crystal & space group & theory & result \\
\hline
SeF & P1 & r2SCAN+rVV10 & elastic modulus c45 -0.3 GPa; elastic modulus c46 -3.6 GPa; elastic modulus c56 0.4 GPa \\
MgBiO₂F & P2₁/m & DFT (r2SCAN) & elastic modulus c46 0.5 GPa \\
Al₂Fe₁₅Nd₂ & R-3m & DFT (r2SCAN) & elastic modulus c11 187 GPa; elastic modulus c12 112 GPa; elastic modulus c13 68.5 GPa; elastic modulus c33 186 GPa; elastic modulus c44 59.2 GPa; elastic modulus c14 1.8 GPa \\
SrHf₄P₆O₂₄ & R-3 & DFT (r2SCAN) & elastic modulus c15 -1.9 GPa \\
InCu₄Ge & F-43m & DFT (r2SCAN) & elastic modulus c11 152 GPa; elastic modulus c12 101 GPa; elastic modulus c44 52.3 GPa \\
Zn₂Pd₂Mg₇ & C2/m & DFT (r2SCAN) & elastic modulus c46 4.4 GPa \\
Mn₃Zn₃O₈ & C2/m & r2SCAN+U & elastic modulus c44 66.5 GPa; elastic modulus c55 52.3 GPa; elastic modulus c66 71.2 GPa; elastic modulus c15 -17.4 GPa; elastic modulus c25 24.2 GPa; elastic modulus c35 5.9 GPa \\
Mg₂Ca₆Ba & C2/m & DFT (r2SCAN) & elastic modulus c11 27.1 GPa; elastic modulus c12 14.3 GPa; elastic modulus c13 13.3 GPa; elastic modulus c22 27.9 GPa; elastic modulus c23 14.7 GPa; elastic modulus c33 27.5 GPa \\
CH3LiO3 & Pna21 & r2SCAN+rVV10 & elastic modulus c44 5.2 GPa; elastic modulus c55 18.3 GPa; elastic modulus c66 4.9 GPa \\
GeV₂O₄F₂ & Pnma & r2SCAN+U & elastic modulus c44 78.2 GPa; elastic modulus c55 74.4 GPa; elastic modulus c66 70.5 GPa \\
Mo₂CuYO₈ & P1 & DFT (r2SCAN) & elastic modulus c11 162 GPa; elastic modulus c12 85.2 GPa; elastic modulus c13 52.6 GPa; elastic modulus c22 216 GPa; elastic modulus c23 81.4 GPa; elastic modulus c33 105 GPa \\
In₄AuIrSr₂ & Amm2 & DFT (r2SCAN) & elastic modulus c11 87.4 GPa; elastic modulus c12 56.7 GPa; elastic modulus c13 30.1 GPa; elastic modulus c22 109 GPa; elastic modulus c23 41.1 GPa; elastic modulus c33 68.4 GPa \\
SnMnMgLaO₆ & Pc & r2SCAN+U & elastic modulus c46 -1.9 GPa \\
SnIr₂Ba₂ & C2/c & DFT (r2SCAN) & elastic modulus c44 26.4 GPa; elastic modulus c55 31.9 GPa; elastic modulus c66 36.9 GPa; elastic modulus c15 -8.6 GPa; elastic modulus c25 -1.8 GPa; elastic modulus c35 -2.6 GPa \\
Fe₉O₁₀ & P-1 & r2SCAN+U & elastic modulus c45 -0.6 GPa; elastic modulus c46 -4.0 GPa; elastic modulus c56 -2.7 GPa \\
Ti₃C₂O & C2/m & DFT (r2SCAN) & elastic modulus c44 174 GPa; elastic modulus c55 176 GPa; elastic modulus c66 176 GPa; elastic modulus c15 -2.5 GPa; elastic modulus c25 8.4 GPa; elastic modulus c35 2.4 GPa \\
thallous thiocarbonate (Tl₂CS₃) & C2/c & r2SCAN+rVV10 & elastic modulus c44 6.8 GPa; elastic modulus c55 9.0 GPa; elastic modulus c66 14.7 GPa; elastic modulus c15 -2.2 GPa; elastic modulus c25 2.8 GPa; elastic modulus c35 2.6 GPa \\
Ta₃NaO₈ & Ibam & DFT (r2SCAN) & elastic modulus c44 44.0 GPa; elastic modulus c55 81.5 GPa; elastic modulus c66 153 GPa \\
Nb₂HfAs & Cmcm & DFT (r2SCAN) & elastic modulus c44 97.6 GPa; elastic modulus c55 102 GPa; elastic modulus c66 79.6 GPa \\
C2H4N2O4 & P-1 & r2SCAN+rVV10 & elastic modulus c44 3.9 GPa; elastic modulus c55 2.5 GPa; elastic modulus c66 15.6 GPa; elastic modulus c14 0.5 GPa; elastic modulus c15 1.6 GPa; elastic modulus c16 -7.4 GPa \\
NbYCa₂O₆ & Pc & DFT (r2SCAN) & elastic modulus c11 212 GPa; elastic modulus c12 99.6 GPa; elastic modulus c13 68.9 GPa; elastic modulus c22 267 GPa; elastic modulus c23 88.4 GPa; elastic modulus c33 180 GPa \\
Na2S2O7 & P-1 & DFT (r2SCAN) & elastic modulus c44 19.6 GPa; elastic modulus c55 12.4 GPa; elastic modulus c66 16.8 GPa; elastic modulus c14 2.6 GPa; elastic modulus c15 1.9 GPa; elastic modulus c16 0.2 GPa \\
La₄N₂TeSe₂ & C2/m & r2SCAN+rVV10 & elastic modulus c44 24.9 GPa; elastic modulus c55 25.7 GPa; elastic modulus c66 32.8 GPa; elastic modulus c15 -5.2 GPa; elastic modulus c25 -3.6 GPa; elastic modulus c35 8.2 GPa \\
CsFe₄HC₁₃O₁₃ & Cc & r2SCAN+rVV10 & elastic modulus c11 18.2 GPa; elastic modulus c12 7.5 GPa; elastic modulus c13 9.3 GPa; elastic modulus c22 15.4 GPa; elastic modulus c23 10.2 GPa; elastic modulus c33 19.5 GPa \\